Relaxed structures from a DFT study of CF3C(O)CHC(CF)O adsorbed on Al/Cu-terminated θ-CuAl2(101)

They can include metastable forms and reference structures, such as a clean host or a free molecule. Learned potentials proposed many of the starting structures, and made any amorphous part.

A slab (Al64C5Cu32F4HO2), relaxed in rev-vdW-DF2 with the first 40 atoms held:
108
Lattice="14.366 0 0 -5.9777 13.0633 0 0 0 25" pbc="T T F"
Al 4.841 0.175 6
Al 9.481 1.808 6
Al -0.245 3.441 6
Al 4.395 5.074 6
Al 9.035 6.707 6
Al -0.691 8.339 6
Al 3.949 9.972 6
Al 8.589 11.605 6
Cu 0.677 1.055 6.348
Cu 5.317 2.688 6.348
Cu 9.958 4.321 6.348
Cu 0.232 5.954 6.348
Cu 4.872 7.587 6.348
Cu 9.512 9.22 6.348
Cu -0.214 10.852 6.348
Cu 4.426 12.485 6.348
Al 12.49 0.901 6.696
Al 2.764 2.534 6.696
Al 7.404 4.167 6.696
Al -2.322 5.8 6.696
Al 2.318 7.433 6.696
Al 6.958 9.066 6.696
Al -2.768 10.699 6.696
Al 1.872 12.332 6.696
Al 7.045 1.556 7.896
Al 11.685 3.189 7.896
Al 1.959 4.822 7.896
Al 6.599 6.455 7.896
Al -3.127 8.088 7.896
Al 1.513 9.721 7.896
Al 6.153 11.353 7.896
Al -3.573 12.986 7.896
Cu 4.492 1.402 8.244
Cu 9.132 3.035 8.244
Cu -0.594 4.668 8.244
Cu 4.046 6.301 8.244
Cu 8.686 7.934 8.244
Cu -1.04 9.567 8.244
Cu 3.6 11.2 8.244
Cu 8.24 12.833 8.244
Al 10.004 0.653 8.596
Al 0.306 2.287 8.592
Al 4.986 3.9 8.649
Al 9.592 5.557 8.578
Al -0.131 7.179 8.586
Al 4.5 8.806 8.601
Al 9.137 10.443 8.599
Al -0.592 12.079 8.586
Al -2.363 5.768 9.72
Al 1.846 12.274 9.737
Al 12.458 0.864 9.771
Al 2.744 2.488 9.762
Al 7.443 4.144 9.812
Al 2.3 7.379 9.766
Al 6.944 9.028 9.771
Al -2.782 10.639 9.776
Cu 3.622 0.096 10.146
Cu -1.899 8.248 10.149
Cu 2.726 9.886 10.149
Cu -1.429 3.381 10.181
Cu 3.187 4.992 10.15
Cu 7.866 6.636 10.171
Cu 7.37 11.546 10.153
Cu 8.267 1.783 10.251
Al 10.429 3.16 10.374
Al 5.717 1.557 10.549
Al 0.636 4.804 10.523
Al 5.248 6.482 10.482
Al 9.905 8.106 10.499
Al 0.176 9.671 10.518
Al 4.833 11.288 10.505
Al -4.91 12.962 10.53
Al 9.975 0.532 11.569
Al 0.256 2.212 11.649
Al -0.671 11.995 11.648
Al 4.899 3.858 11.705
Al -0.256 7.092 11.719
Al 4.401 8.767 11.695
Al 9.052 10.405 11.681
Al 9.535 5.437 11.868
Cu 7.43 0.279 11.983
Cu 2.355 3.615 12.04
Cu 6.883 5.324 11.976
Cu -2.809 6.911 12.012
Cu 1.871 8.488 12.043
Cu 6.532 10.148 12.044
Cu -3.191 11.783 12.038
Cu 12.009 2.009 12.063
Al -1.989 4.661 12.309
Al 2.341 6.117 12.35
Al 6.5 12.656 12.346
Al 2.804 1.232 12.356
Al 6.949 7.77 12.365
Al -2.785 9.392 12.374
Al 1.844 10.972 12.369
Al 7.729 3.068 12.468
O 9.367 3.876 13.073
C 11.609 3.433 13.717
C 10.246 3.249 13.934
O 7.466 2.172 14.002
F 12.412 2.954 14.745
C 8.384 1.978 14.946
C 9.673 2.427 14.959
F 1.494 12.949 15.592
H 10.33 2.103 15.762
C 7.854 1.102 16.068
F 6.763 1.663 16.643
F 8.769 0.888 17.039

A slab (Al64C5Cu32F4HO2), relaxed in rev-vdW-DF2 with the first 40 atoms held:
108
Lattice="14.366 0 0 -5.9777 13.0633 0 0 0 25" pbc="T T F"
Al 4.841 0.175 6
Al 9.481 1.808 6
Al -0.245 3.441 6
Al 4.395 5.074 6
Al 9.035 6.707 6
Al -0.691 8.339 6
Al 3.949 9.972 6
Al 8.589 11.605 6
Cu 0.677 1.055 6.348
Cu 5.317 2.688 6.348
Cu 9.958 4.321 6.348
Cu 0.232 5.954 6.348
Cu 4.872 7.587 6.348
Cu 9.512 9.22 6.348
Cu -0.214 10.852 6.348
Cu 4.426 12.485 6.348
Al 12.49 0.901 6.696
Al 2.764 2.534 6.696
Al 7.404 4.167 6.696
Al -2.322 5.8 6.696
Al 2.318 7.433 6.696
Al 6.958 9.066 6.696
Al -2.768 10.699 6.696
Al 1.872 12.332 6.696
Al 7.045 1.556 7.896
Al 11.685 3.189 7.896
Al 1.959 4.822 7.896
Al 6.599 6.455 7.896
Al -3.127 8.088 7.896
Al 1.513 9.721 7.896
Al 6.153 11.353 7.896
Al -3.573 12.986 7.896
Cu 4.492 1.402 8.244
Cu 9.132 3.035 8.244
Cu -0.594 4.668 8.244
Cu 4.046 6.301 8.244
Cu 8.686 7.934 8.244
Cu -1.04 9.567 8.244
Cu 3.6 11.2 8.244
Cu 8.24 12.833 8.244
Al 10.038 0.659 8.578
Al 0.315 2.28 8.586
Al 4.946 3.908 8.601
Al 9.582 5.545 8.599
Al -0.146 7.18 8.586
Al 4.472 8.818 8.596
Al 9.139 10.452 8.592
Al -0.546 12.065 8.65
Al 12.45 0.869 9.72
Al 2.292 7.375 9.737
Al 2.745 2.48 9.766
Al 7.39 4.13 9.771
Al -2.336 5.74 9.776
Al 6.926 9.028 9.771
Al -2.788 10.652 9.762
Al 1.911 12.308 9.811
Cu -1.453 3.349 10.149
Cu 3.171 4.987 10.149
Cu -1.911 8.26 10.146
Cu 3.632 0.093 10.15
Cu 8.312 1.737 10.171
Cu 7.815 6.647 10.153
Cu 7.404 11.546 10.182
Cu 2.735 9.947 10.25
Al 4.896 11.323 10.373
Al 5.693 1.585 10.481
Al 10.35 3.206 10.499
Al 0.622 4.772 10.518
Al 5.279 6.389 10.505
Al 9.902 8.064 10.53
Al 0.184 9.721 10.549
Al -4.896 12.968 10.523
Al -0.225 7.096 11.647
Al 4.443 8.695 11.568
Al 9.088 10.376 11.649
Al 0.19 2.193 11.719
Al 4.846 3.869 11.695
Al 9.498 5.505 11.681
Al -0.634 12.022 11.704
Al 9.979 0.538 11.868
Cu 7.326 0.427 11.975
Cu 12.002 2.012 12.013
Cu 2.317 3.589 12.043
Cu 6.978 5.249 12.044
Cu -2.746 6.884 12.038
Cu 1.898 8.443 11.983
Cu -3.178 11.78 12.04
Cu 6.476 10.172 12.062
Al 2.785 1.218 12.35
Al 6.946 7.757 12.345
Al 6.837 12.822 12.311
Al 7.394 2.872 12.364
Al 12.026 4.493 12.375
Al 2.29 6.073 12.37
Al -2.728 9.397 12.356
Al 2.19 11.232 12.464
O 3.827 12.039 13.072
C 6.068 11.594 13.719
C 4.705 11.41 13.933
O 1.926 10.33 13.995
F 6.869 11.114 14.747
C 2.841 10.137 14.941
C 4.129 10.587 14.957
F 1.913 8.051 15.588
H 4.786 10.264 15.762
C 2.308 9.263 16.064
F 1.224 9.834 16.643
F 3.223 9.041 17.031

A slab (Al64C5Cu32F4HO2), relaxed in rev-vdW-DF2 with the first 40 atoms held:
108
Lattice="14.366 0 0 -5.9777 13.0633 0 0 0 25" pbc="T T F"
Al 4.841 0.175 6
Al 9.481 1.808 6
Al -0.245 3.441 6
Al 4.395 5.074 6
Al 9.035 6.707 6
Al -0.691 8.339 6
Al 3.949 9.972 6
Al 8.589 11.605 6
Cu 0.677 1.055 6.348
Cu 5.317 2.688 6.348
Cu 9.958 4.321 6.348
Cu 0.232 5.954 6.348
Cu 4.872 7.587 6.348
Cu 9.512 9.22 6.348
Cu -0.214 10.852 6.348
Cu 4.426 12.485 6.348
Al 12.49 0.901 6.696
Al 2.764 2.534 6.696
Al 7.404 4.167 6.696
Al -2.322 5.8 6.696
Al 2.318 7.433 6.696
Al 6.958 9.066 6.696
Al -2.768 10.699 6.696
Al 1.872 12.332 6.696
Al 7.045 1.556 7.896
Al 11.685 3.189 7.896
Al 1.959 4.822 7.896
Al 6.599 6.455 7.896
Al -3.127 8.088 7.896
Al 1.513 9.721 7.896
Al 6.153 11.353 7.896
Al -3.573 12.986 7.896
Cu 4.492 1.402 8.244
Cu 9.132 3.035 8.244
Cu -0.594 4.668 8.244
Cu 4.046 6.301 8.244
Cu 8.686 7.934 8.244
Cu -1.04 9.567 8.244
Cu 3.6 11.2 8.244
Cu 8.24 12.833 8.244
Al 10.041 0.642 8.615
Al 0.316 2.28 8.584
Al 4.919 3.912 8.584
Al 9.566 5.554 8.601
Al -0.151 7.18 8.577
Al 4.536 8.797 8.631
Al 9.133 10.466 8.586
Al -0.584 12.075 8.581
Al 12.486 0.882 9.733
Al 7.377 4.087 9.712
Al -2.788 10.668 9.733
Al 2.731 2.478 9.767
Al -2.344 5.761 9.754
Al 2.28 7.375 9.757
Al 6.987 9.091 9.806
Al 1.844 12.273 9.762
Cu 3.64 0.107 10.143
Cu 8.276 1.723 10.146
Cu -1.452 3.373 10.138
Cu 3.16 4.984 10.148
Cu -1.928 8.271 10.133
Cu 2.723 9.885 10.135
Cu 7.819 6.66 10.203
Cu 7.408 11.552 10.237
Al 5.734 1.511 10.504
Al 10.355 3.186 10.493
Al 0.618 4.799 10.515
Al 5.252 6.352 10.501
Al 0.17 9.692 10.507
Al 4.777 11.424 10.457
Al 9.843 8.198 10.589
Al -4.898 12.941 10.561
Al 9.528 5.505 11.631
Al 4.336 8.666 11.616
Al 9.971 0.651 11.716
Al 0.212 2.215 11.683
Al 4.833 3.791 11.665
Al -0.245 7.116 11.662
Al -0.623 12.018 11.652
Cu 6.968 5.129 11.935
Al 9.105 10.49 11.925
Cu 7.452 0.324 12.04
Cu 12.05 2.052 12.018
Cu 2.313 3.622 12.045
Cu -2.762 6.915 12.018
Cu 1.843 8.508 12.029
Cu 6.254 10.176 11.991
Cu -3.109 11.809 12.025
Al 6.916 7.779 12.244
Al -2.655 9.432 12.322
Al 6.654 12.806 12.339
Al 2.774 1.242 12.36
Al 7.397 2.792 12.372
Al 12.048 4.535 12.351
Al 2.301 6.128 12.365
Al 1.905 11.003 12.357
O 8.567 10.334 13.627
C 6.459 11.433 13.769
O 7.449 7.516 13.906
C 7.339 10.424 14.159
F 5.266 11.457 14.487
C 7.094 8.136 15.036
C 6.995 9.469 15.22
F 5.663 6.385 15.733
C 6.722 7.148 16.126
H 6.577 9.849 16.151
F 7.745 6.298 16.386
F 6.381 7.751 17.284

A slab (Al64C5Cu32F4HO2), relaxed in rev-vdW-DF2 with the first 40 atoms held:
108
Lattice="14.366 0 0 -5.9777 13.0633 0 0 0 25" pbc="T T F"
Al 4.841 0.175 6
Al 9.481 1.808 6
Al -0.245 3.441 6
Al 4.395 5.074 6
Al 9.035 6.707 6
Al -0.691 8.339 6
Al 3.949 9.972 6
Al 8.589 11.605 6
Cu 0.677 1.055 6.348
Cu 5.317 2.688 6.348
Cu 9.958 4.321 6.348
Cu 0.232 5.954 6.348
Cu 4.872 7.587 6.348
Cu 9.512 9.22 6.348
Cu -0.214 10.852 6.348
Cu 4.426 12.485 6.348
Al 12.49 0.901 6.696
Al 2.764 2.534 6.696
Al 7.404 4.167 6.696
Al -2.322 5.8 6.696
Al 2.318 7.433 6.696
Al 6.958 9.066 6.696
Al -2.768 10.699 6.696
Al 1.872 12.332 6.696
Al 7.045 1.556 7.896
Al 11.685 3.189 7.896
Al 1.959 4.822 7.896
Al 6.599 6.455 7.896
Al -3.127 8.088 7.896
Al 1.513 9.721 7.896
Al 6.153 11.353 7.896
Al -3.573 12.986 7.896
Cu 4.492 1.402 8.244
Cu 9.132 3.035 8.244
Cu -0.594 4.668 8.244
Cu 4.046 6.301 8.244
Cu 8.686 7.934 8.244
Cu -1.04 9.567 8.244
Cu 3.6 11.2 8.244
Cu 8.24 12.833 8.244
Al 10.035 0.644 8.585
Al 0.317 2.28 8.613
Al 4.943 3.922 8.573
Al 9.565 5.549 8.589
Al -0.143 7.184 8.597
Al 4.494 8.816 8.582
Al 9.176 10.434 8.639
Al -0.571 12.086 8.577
Al -2.355 5.755 9.743
Al 1.867 12.289 9.741
Al 12.462 0.858 9.753
Al 2.771 2.485 9.785
Al 7.367 4.114 9.771
Al 2.303 7.377 9.764
Al 6.923 9.018 9.762
Al -2.73 10.662 9.808
Cu 3.656 0.119 10.149
Cu 8.267 1.737 10.143
Cu -1.475 3.378 10.137
Cu 2.723 9.895 10.145
Cu 7.372 11.537 10.14
Cu 3.18 4.984 10.165
Cu 7.805 6.631 10.152
Cu -1.891 8.278 10.193
Al 1.055 0.008 10.511
Al 10.342 3.174 10.508
Al 0.639 4.798 10.506
Al 5.257 6.426 10.52
Al 9.893 8.044 10.51
Al 4.818 11.335 10.512
Al 5.713 1.5 10.555
Al 0.151 9.77 10.571
Al 9.055 10.381 11.609
Al 9.971 0.588 11.653
Al 0.183 2.285 11.67
Al 4.857 3.838 11.678
Al 9.492 5.481 11.66
Al -0.214 7.113 11.674
Al 4.424 8.763 11.652
Al -0.623 12.057 11.801
Cu -3.322 11.86 11.908
Cu 7.476 0.36 12.03
Cu 12.043 1.993 12.027
Cu 2.345 3.562 12.049
Cu 6.967 5.252 12.041
Cu -2.763 6.861 11.999
Cu 1.895 8.507 12.024
Cu 6.525 10.16 12.03
Al 12.043 4.494 12.344
Al 1.946 11.038 12.331
Al 6.541 12.672 12.348
Al 7.395 2.862 12.359
Al 2.299 6.1 12.359
Al 6.946 7.765 12.355
Al -2.81 9.355 12.415
Al 2.521 1.246 12.837
C -1.87 12.166 13.366
F 4.073 0.569 13.835
O -2.381 9.993 14.047
C -2.571 11.323 14.23
O 1.574 0.678 14.26
C -4.303 12.831 15.202
C -3.495 11.729 15.258
F 7.767 12.986 15.779
H -3.656 11.015 16.065
C -5.341 13.061 16.296
F 0.773 1.231 16.837
F -5.263 12.161 17.3
